Calculated properties

At the r²SCAN level, lithium substituting for copper in copper dialuminide (space group I4/mcm, tetragonal) shows a Bader charge on Li of 0.80 e, a local magnetic moment on Li of 0.0 μB, a relaxation volume of 1.7 Å3, a shortest Li-Cu interatomic distance of 2.36 Å and a shortest Li-Al interatomic distance of 2.59 Å.

At the LC-ωPBE-D3(BJ)/SMD//B3LYP-D4 level, Si–Si bond cleavage in the silicon cluster model SiH2(SiH3)-SiH3 by HF with HCl in aqueous solution (reactants plus 3 explicit H2O, preformed etchant complex conc. 1 M, direct non-adduct route) (remark: this method missed its lab check) shows a Gibbs energy of activation at 25 °C taken as the largest increase from the reactants or any preceding minimum of 145.0 kJ mol⁻¹ and a log10 of the Eyring rate constant per bond (s⁻¹) at 25 °C and 1 M preassociated etchant of -12.6.

At the ωB97X-D3(BJ) level, gaseous FeOCl⁺ (quintet, cation of: chlorooxoiron) shows an iron–oxygen distance of 1.558 Å, an iron–chlorine distance of 2.023 Å and a θ(Cl–Fe–O) of 108 °.

According to binary-encounter-Bethe (BEB) theory on Hartree-Fock orbitals with an ωB97M-V threshold, gaseous Si(CF3) (name: (trifluoromethyl)silicon) (remark: not checked against measurements) has a Maxwellian electron-impact ionization rate coefficient at Te = 2 eV of 3.4e-16 m³/s, a Maxwellian electron-impact ionization rate coefficient at Te = 3 eV of 2e-15 m³/s, a Maxwellian electron-impact ionization rate coefficient at Te = 5 eV of 1e-14 m³/s and a Maxwellian electron-impact ionization rate coefficient at Te = 10 eV of 4.8e-14 m³/s.

According to harmonic transition-state theory on r2SCAN+rVV10//rev-vdW-DF2, the reaction AlH2(Me-amd)* → AlH(Me-amd)* + H* on Al/Sc-terminated Al3Sc(111) (Me-amd: N,N'-dimethylacetamidinate) (remark: the same calculation in rev-vdW-DF2 missed its lab check on barriers; no saddle, as the path falls straight to the products) has a log10 kb (s⁻¹ per site, unit coverages) at 300 °C of 3.3 and a log10 of the probability of reaction per surface impingement from the gas at 300 °C of 0.0.

According to r²SCAN, a Zn atom (bonded to 4 O; 3.92 Å from the defect) at interstitial H (charge +1; as a hydroxyl; nearest metals Zn at 2.3 Å, Zn at 2.5 Å, In at 2.6 Å, Zn at 2.9 Å and In at 2.9 Å) in non-crystalline In-Zn oxide of metal composition In:Zn = 1:1 (remark: not checked against measurements; a learned potential made the glass; without the cell's charged background, about 0.2 eV higher per unit of positive charge; with the core hole its sign may differ) has an initial-state contribution to the Zn 1s binding energy shift from the average over Zn atoms in the defect-free film of 0.43 eV and an initial-state Zn 1s core-level binding energy shift relative to the same atom in the defect-free structure of 0.09 eV.

According to HSE06 on r2SCAN+rVV10 geometries, (Ca, Hf)-codoped w-AlN with Ca on 8.33% and Hf on 8.33% of cation sites (zero external stress, single Al40Ca4Hf4N48 SQS cell, concerted ferroelectric switching via layered hexagonal geometry) (remark: not checked against measurements) has a switching barrier Eb of 189.0 meV per formula unit.

According to B3LYP-D4/C-PCM with no outer waters, [VF(OH)(H2O)4]⁺ dissolved in water (triplet state, octahedral geometry) has a d(V–F) of 1.851 Å, a r(V-OH) of 1.844 Å, a shortest vanadium–water bond length of 2.111 Å and a max. vanadium–water bond length r(V–Ow) of 2.146 Å.

At the r2SCAN+rVV10 level, an IrAl(110)/FE-ZrO2(001) (Pca2_1)/IrAl(110) junction at zero bias (short circuit) (8 cation planes thick, CsCl-type IrAl strained to fit the film, abrupt single-domain model, polarization counted from cubic fluorite, at the interface that the polarization points toward) (remark: not checked against measurements) shows an areal density of Zr(film)–Ir(electrode) contacts of 12.5 per nm², a length of the shortest contact between zirconium in the film and iridium in the electrode of 2.76 Å, an average contact length d_avg from zirconium in the film to iridium in the electrode of 3.10 Å, an areal density of Zr(film)–Al(electrode) contacts of 13.8 per nm², a length of the shortest contact between zirconium in the film and aluminum in the electrode of 2.93 Å and an average contact length d_avg from zirconium in the film to aluminum in the electrode of 3.15 Å.

At the HSE06 level, S adatom on freestanding monolayer 1T-ZrS2 (remark: one charge is never the lowest in HSE06 (negative U); such values missed their lab check) shows an E(−2/−1) - E_VBM of 1.39 eV, an E_CBM - E(−2/−1) of 0.67 eV and an ε(-1/-2) − E_vac of -5.72 eV.

At the r²SCAN level, polar orthorhombic (Pca21) ZrO2 with Ba on 3.12% of the cation sites and compensating vacancies on 1.56% of the O sites ((111) film at +1% biaxial strain, one quasi-random Zr31BaO63 cell, single domain, axis 1 the long one and 3 along the polarization as counted from fluorite) (remark: not checked against measurements) shows a piezoelectric stress coefficient e33 of -1.37 C m⁻², a piezoelectric stress coefficient e31 of -2.29 C m⁻², a piezoelectric stress coefficient e32 of -2.08 C m⁻², a piezoelectric stress coefficient e15 of -0.42 C m⁻² and a piezoelectric stress coefficient e24 of 0.61 C m⁻².

At the r2SCAN-D4/SMD//B3LYP-D4 level, the aqueous-phase water attack that cleaves the Si-C bond of a low-k carbon-doped oxide model (the Si(CH3)3-CH3 cluster) (3 further explicit waters, in pure water, dissociative path) (remark: this method missed its lab check; no saddle was found, so a constrained structure stands in for it) shows a ΔG(TS2, Si–O formation + H transfer) vs. separated reactants at 25 °C of 200.1 kJ mol⁻¹.

According to r²SCAN, an unsupported nanowire of diameter 0.61 nm with its axis along [110], made of titanium trialuminide (space group I4/mmm, tetragonal) (D022 structure, 10 atoms per repeat, as Al7Ti3) (remark: magnetic here, unlike the bulk, perhaps spuriously) has a highest atom-resolved magnetic moment of 1.48 μB, a lowest site magnetic moment (largest moment taken as positive) of -0.01 μB and a net total of the atom-resolved magnetic moments (10-atom cell) of 3.38 μB.

According to ωB97M-V without VV10//ωB97X-D3(BJ), gaseous Ir(OH) (name: hydroxoiridium) has a magnitude of the dipole moment of 2.07 D.

At the optB88-vdW//rev-vdW-DF2 level, CH3C adsorbed on the Co/Si termination of CoSi(100) (remark: the same calculation in rev-vdW-DF2 missed its lab check) shows an E_f (vs. CH4(g), H2(g)) of 1.80 eV.

At the r2SCAN+rVV10 level, acetic acid adsorbed on bare β-Mo2N(001) (not dissociated, surface concentration 0.69E14 cm-2) (remark: this method missed its lab check; the surface is metastable, as it has a lower form) shows an adsorption energy, defined as E(adsorbate/surface) − E(surface) − E(free adsorbate) of -1.94 eV.